Formula & System & Method & Remark & Result \\
\hline
amorphous In-Zn oxide (In:Zn = 1:5) & O atom (bonded to 2 In and 2 Zn; 3.99 Å from the defect) at interstitial H (charge -1; as a hydroxyl; nearest metals Zn at 2.4 Å, Zn at 2.5 Å, In at 2.6 Å, Zn at 2.7 Å and In at 2.9 Å) & r²SCAN & not checked against measurements; a learned potential made the glass; it may ionize in a larger cell; metals trap two of the electrons, and in HSE06 such forms are almost never as stable as charge +1; without the cell's charged background, about 0.2 eV higher per unit of positive charge; with the core hole its sign may differ & O 1s binding energy shift in the initial-state approximation, relative to the O mean in the pristine film -0.24 eV; initial-state chemical shift of the O 1s XPS binding energy from the same atom's defect-free value -0.14 eV \\
He–Rh pair (neutral atoms, isolated) & pair energy minus the sum of the isolated-atom energies, lowest state found & scalar-relativistic LDA & not checked against measurements & interaction potential at an internuclear distance of 1.3 Å 1.681 eV; interaction potential at an internuclear distance of 1.4 Å 0.556 eV; interaction potential at an internuclear distance of 1.5 Å -0.034 eV; interaction potential at an internuclear distance of 1.6 Å -0.308 eV; interaction potential at an internuclear distance of 1.8 Å -0.405 eV; interaction potential at an internuclear distance of 2 Å -0.298 eV \\
3-layer stack of GaS in AbbA CaaC AbbA stacking & registry given bottom first, anions in caps & HSE06 on r2SCAN+rVV10 geometries & not checked against measurements & atom-averaged electrostatic potential of layer 2 minus that of layer 1 (counting from the bottom) 13.6 mV; atom-averaged electrostatic potential of layer 3 minus that of layer 2 (counting from the bottom) -13.6 mV \\
melt-quenched amorphous InGaZnO$_{4}$ (quench rate 270 K/ps) & O atom (bonded to 1 In, 1 Ga and 1 Zn; 3.08 Å from the defect) at an O vacancy holding one H (charge +1; as H on metal; the missing O was bonded to 1 In, 1 Ga and 2 Zn; nearest metals Ga at 1.9 Å, In at 2.2 Å, Zn at 2.3 Å, Zn at 2.5 Å and Zn at 3.6 Å) & r²SCAN & not checked against measurements; a learned potential made the glass; includes a lasting rearrangement of the glass; without the cell's charged background, about 0.2 eV higher per unit of positive charge; with the core hole its sign may differ & O 1s binding energy shift in the initial-state approximation, relative to the O mean in the pristine film -0.31 eV; initial-state chemical shift of the O 1s XPS binding energy from the same atom's defect-free value 0.09 eV \\